Simulation summary

Ru_2 on the (101) face of α-cristobalite SiO2, single silanol number 4.9 OH/nm², most favorable adsorption geometry found, cluster unreacted with the surface by DFT (PBEsol) (remark: the same calculation in r2SCAN+rVV10 missed its lab check; may include a change of the surface itself; rests on an intact structure that is metastable against reacting with the surface; a cluster changed between flat and heaped in this method; the flat form isn't level) → energy per atom to break the cluster up completely into isolated adatoms on the surface 1.50 eV, dissociation energy for loss of one atom as an isolated adatom 2.99 eV
Pt_2 on NH-terminated TiN(111), NH filling every site of the next N layer, most favorable adsorption geometry found, cluster unreacted with the surface by DFT (PBEsol) (remark: the same calculation in r2SCAN+rVV10 missed its lab check; rests on an intact structure that is metastable against reacting with the surface; an idealized termination) → energy per atom to break the cluster up completely into isolated adatoms on the surface 0.66 eV, dissociation energy for loss of one atom as an isolated adatom 1.33 eV, E_form per atom (vs. bulk metal) 3.10 eV
Cu_4/H:Si(100)-(2×1), each dimer atom singly H-capped, most favorable adsorption geometry found, cluster unreacted with the surface by HSE06+D3(BJ)//r2SCAN+rVV10 (remark: the same calculation in r2SCAN+rVV10 missed its lab check; an atom lies within the surface; includes the cost of raising sunken adatoms to the surface; rests on an intact structure that is metastable against reacting with the surface; the flat form isn't level) → energy per atom to break the cluster up completely into isolated adatoms on the surface 0.57 eV